First-principles data

Sc4B3C4 [Cmmm, No. 65] / r²SCAN / calculated density 3.48 g/cc / energy relative to competing phases 18 meV atom⁻¹ / cohesive energy (E_coh) 6.60 eV/atom / DOS at EF 0.25 per eV per atom
TaPdGa [F-43m, No. 216] / r²SCAN / calculated density 11.09 g/cc / energy relative to competing phases 203 meV atom⁻¹ / cohesive energy (E_coh) 5.25 eV/atom
Mn3Cl8 [R-3m, No. 166] / r2SCAN+rVV10 / calculated density 3.00 g/cc / energy relative to competing phases 28 meV atom⁻¹ / cohesive energy (E_coh) 3.35 eV/atom / DOS at EF 0.75 per eV per atom
Ra2MgMoO6 [P63mc] / r2SCAN+rVV10 / calculated density 7.75 g/cc / energy relative to competing phases 28 meV atom⁻¹ / cohesive energy (E_coh) 5.67 eV/atom
Ti2CoCu3In2 [Pn-3m, No. 224] / r²SCAN / calculated density 8.10 g/cc / energy relative to competing phases 27 meV atom⁻¹ / cohesive energy (E_coh) 4.00 eV/atom / DOS at EF 0.49 per eV per atom
silicon(IV) oxide [I-4, No. 82] / GGA-PBE / calculated density 1.45 g/cc / energy relative to competing phases 101 meV atom⁻¹ / cohesive energy (E_coh) 6.29 eV/atom [experimental value: SiO2 (hexagonal quartz-like): density 2.65 g/cm³; SiO2 (phase not stated): cohesive energy 445.8 kcal/mol, or 6.444 eV per atom (atomization enthalpy of polymeric solid)]
GaGeI5 [P-1] / r2SCAN+D4 / calculated density 4.44 g/cc / energy relative to competing phases 40 meV atom⁻¹
RbYF4 [P21/c] / r²SCAN / calculated density 4.35 g/cc / cohesive energy (E_coh) 5.38 eV/atom